Within r2SCAN+rVV10, C4H12AlLi [P21/c] is found to have an Al NQCC (absolute value) of 2.97 MHz and a highest zero-field quadrupole resonance frequency of the Al nuclei of 0.861 MHz.
Within r2SCAN+U, CuMnRuO6 [C2/c] is found to have a Mn NQCC (absolute value) of 3.76 MHz, a highest zero-field quadrupole resonance frequency of the Mn nuclei of 1.01 MHz, a ruthenium electric field gradient (V_zz) of -4.04 ×10²¹ V/m², a quadrupole asymmetry parameter for ruthenium of 0.43, a Ru NQCC (absolute value) of 44.9 MHz and a highest zero-field quadrupole resonance frequency of the Ru nuclei of 13.0 MHz.
double perovskite Ca2LuTaO6 was studied in DFT-r2SCAN, where its Lu NQCC (absolute value) equals 473 MHz, its highest zero-field quadrupole resonance frequency of the Lu nuclei equals 96.2 MHz, its tantalum electric field gradient (V_zz) equals 5.75 ×10²¹ V/m², its quadrupole asymmetry parameter for tantalum equals 0.91, its Ta NQCC (absolute value) equals 441 MHz and its highest zero-field quadrupole resonance frequency of the Ta nuclei equals 86.2 MHz.
Within r2SCAN+U, La2NiRuO6 [P21/c] is found to have a Ni NQCC (absolute value) of 2.20 MHz, a highest zero-field quadrupole resonance frequency of the Ni nuclei of 1.27 MHz, a ruthenium electric field gradient (V_zz) of -18.7 ×10²¹ V/m², a quadrupole asymmetry parameter for ruthenium of 0.20, a Ru NQCC (absolute value) of 208 MHz and a highest zero-field quadrupole resonance frequency of the Ru nuclei of 61.9 MHz.
Within DFT-r2SCAN, Fr2Al2As2O7 [Imm2] is found to have an As NQCC (absolute value) of 184 MHz and a highest zero-field quadrupole resonance frequency of the As nuclei of 92.2 MHz.
RbLuZnSe3 [Cmcm] was studied in r2SCAN+rVV10, where its Lu NQCC (absolute value) equals 754 MHz, its highest zero-field quadrupole resonance frequency of the Lu nuclei equals 161 MHz, its zinc electric field gradient (V_zz) equals -3.57 ×10²¹ V/m², its quadrupole asymmetry parameter for zinc equals 0.33, its Zn NQCC (absolute value) equals 10.5 MHz and its highest zero-field quadrupole resonance frequency of the Zn nuclei equals 3.10 MHz.
Y8RuAl3 [P63mc] was studied in DFT-r2SCAN, where its Al NQCC (absolute value) equals 3.99 MHz and its highest zero-field quadrupole resonance frequency of the Al nuclei equals 1.13 MHz.
Within DFT-r2SCAN, RbLiF3 [P21/c] is found to have a Li NQCC (absolute value) of 0.094 MHz and a highest zero-field quadrupole resonance frequency of the Li nuclei of 0.051 MHz.
ordered Ba0.5Sr3.5MnTi3O12 [Amm2] was studied in r2SCAN+U, where its Mn NQCC (absolute value) equals 29.8 MHz and its highest zero-field quadrupole resonance frequency of the Mn nuclei equals 8.94 MHz.
Zn3AsICl2 [Pm] was studied in r2SCAN+rVV10, where its I NQCC (absolute value) equals 370 MHz and its highest zero-field quadrupole resonance frequency of the I nuclei equals 111 MHz.
Within DFT-r2SCAN, SrLa2Rh9 [R-3m] is found to have a La NQCC (absolute value) of 7.84 MHz and a highest zero-field quadrupole resonance frequency of the La nuclei of 1.68 MHz.
Within DFT-r2SCAN, BaMgAu4In2 [R-3m] is found to have a Mg NQCC (absolute value) of 4.33 MHz, a highest zero-field quadrupole resonance frequency of the Mg nuclei of 1.30 MHz, an indium electric field gradient (V_zz) of 2.86 ×10²¹ V/m², a quadrupole asymmetry parameter for indium of 0.00, an In NQCC (absolute value) of 53.3 MHz and a highest zero-field quadrupole resonance frequency of the In nuclei of 8.89 MHz.
LaIrCuIn5 [Imm2] was studied in DFT-r2SCAN, where its Cu NQCC (absolute value) equals 8.14 MHz and its highest zero-field quadrupole resonance frequency of the Cu nuclei equals 4.17 MHz.
Ca2Ru2Ga3 [C2/m] was studied in DFT-r2SCAN, where its Ru NQCC (absolute value) equals 116 MHz and its highest zero-field quadrupole resonance frequency of the Ru nuclei equals 33.7 MHz.
ZrHSeBr [R3m] was studied in r2SCAN+rVV10, where its Br NQCC (absolute value) equals 51.1 MHz and its highest zero-field quadrupole resonance frequency of the Br nuclei equals 25.5 MHz.
Within r2SCAN+U, BiMgCoO5 [P21/c] is found to have a Mg NQCC (absolute value) of 4.45 MHz, a highest zero-field quadrupole resonance frequency of the Mg nuclei of 1.20 MHz, a cobalt electric field gradient (V_zz) of 15.9 ×10²¹ V/m², a quadrupole asymmetry parameter for cobalt of 0.36, a Co NQCC (absolute value) of 161 MHz and a highest zero-field quadrupole resonance frequency of the Co nuclei of 34.1 MHz.
Within r2SCAN+rVV10, Rb2ScSe3 [Cmcm] is found to have a Sc NQCC (absolute value) of 10.9 MHz and a highest zero-field quadrupole resonance frequency of the Sc nuclei of 2.33 MHz.
CaBi2O(BO3)2 [Pnma] was studied in r2SCAN+rVV10, where its Bi NQCC (absolute value) equals 505 MHz, its highest zero-field quadrupole resonance frequency of the Bi nuclei equals 82.8 MHz, its boron electric field gradient (V_zz) equals 3.10 ×10²¹ V/m², its quadrupole asymmetry parameter for boron equals 0.24, its B NQCC (absolute value) equals 3.04 MHz and its highest zero-field quadrupole resonance frequency of the B nuclei equals 1.53 MHz.
Within DFT-r2SCAN, CaLaNi2Pt6B2 [Cmmm] is found to have a La NQCC (absolute value) of 70.1 MHz, a highest zero-field quadrupole resonance frequency of the La nuclei of 15.0 MHz, a nickel electric field gradient (V_zz) of -2.42 ×10²¹ V/m², a quadrupole asymmetry parameter for nickel of 0.58, a Ni NQCC (absolute value) of 9.48 MHz and a highest zero-field quadrupole resonance frequency of the Ni nuclei of 5.00 MHz.
Within DFT-r2SCAN, Li3PdGa3O8 [R-3m] is found to have a Ga NQCC (absolute value) of 10.0 MHz and a highest zero-field quadrupole resonance frequency of the Ga nuclei of 5.04 MHz.
Ca(BF4)2 [C2/c] was studied in DFT-r2SCAN, where its B NQCC (absolute value) equals 0.075 MHz and its highest zero-field quadrupole resonance frequency of the B nuclei equals 0.039 MHz.
Hf2MoAg [P4/mmm] was studied in DFT-r2SCAN, where its Mo NQCC (absolute value) equals 6.13 MHz, its highest zero-field quadrupole resonance frequency of the Mo nuclei equals 1.84 MHz, its silver electric field gradient (V_zz) equals -7.91 ×10²¹ V/m² and its quadrupole asymmetry parameter for silver equals 0.00.
Within DFT-r2SCAN, Sc4CuGa [Cm] is found to have a Ga NQCC (absolute value) of 31.5 MHz and a highest zero-field quadrupole resonance frequency of the Ga nuclei of 16.7 MHz.
Within r2SCAN+rVV10, Cs2LiSrBr5 [Cmc21] is found to have a Sr NQCC (absolute value) of 24.7 MHz and a highest zero-field quadrupole resonance frequency of the Sr nuclei of 3.88 MHz.
Within DFT-r2SCAN, RaTi(BO3)2 [R-3m] is found to have an O NQCC (absolute value) of 3.74 MHz and a highest zero-field quadrupole resonance frequency of the O nuclei of 1.00 MHz.
LaAg3Al2 [Cmcm] was studied in DFT-r2SCAN, where its Al NQCC (absolute value) equals 2.62 MHz and its highest zero-field quadrupole resonance frequency of the Al nuclei equals 0.716 MHz.
BaCaVF7 [P21/c] was studied in r2SCAN+U, where its Ca NQCC (absolute value) equals 2.49 MHz, its highest zero-field quadrupole resonance frequency of the Ca nuclei equals 0.525 MHz, its vanadium electric field gradient (V_zz) equals -9.36 ×10²¹ V/m², its quadrupole asymmetry parameter for vanadium equals 0.35, its V NQCC (absolute value) equals 11.8 MHz and its highest zero-field quadrupole resonance frequency of the V nuclei equals 2.49 MHz.
Within r2SCAN+rVV10, Cu6NbVTe8 [P-42m] is found to have a V NQCC (absolute value) of 0.076 MHz and a highest zero-field quadrupole resonance frequency of the V nuclei of 0.016 MHz.
Within DFT-r2SCAN, Pd7ZnSb2As2 [I4/mmm] is found to have a Sb NQCC (absolute value) of 90.0 MHz, a highest zero-field quadrupole resonance frequency of the Sb nuclei of 27.0 MHz, an arsenic electric field gradient (V_zz) of -10.6 ×10²¹ V/m², a quadrupole asymmetry parameter for arsenic of 0.00, an As NQCC (absolute value) of 79.8 MHz and a highest zero-field quadrupole resonance frequency of the As nuclei of 39.9 MHz.
Within r2SCAN+U, NaBaFeAmO6 [F-43m] is found to have a Ba NQCC (absolute value) of 4.81 MHz, a highest zero-field quadrupole resonance frequency of the Ba nuclei of 2.40 MHz, an iron electric field gradient (V_zz) of -5.66 ×10²¹ V/m², a quadrupole asymmetry parameter for iron of 0.00, an oxygen electric field gradient (V_zz) of 7.59 ×10²¹ V/m² and a quadrupole asymmetry parameter for oxygen of 0.55.
Ca2BN2Cl [Pnma] was studied in DFT-r2SCAN, where its Cl NQCC (absolute value) equals 3.41 MHz and its highest zero-field quadrupole resonance frequency of the Cl nuclei equals 1.78 MHz.
Sc4PdPtCu2 [R-3m] was studied in DFT-r2SCAN, where its Cu NQCC (absolute value) equals 0.391 MHz and its highest zero-field quadrupole resonance frequency of the Cu nuclei equals 0.196 MHz.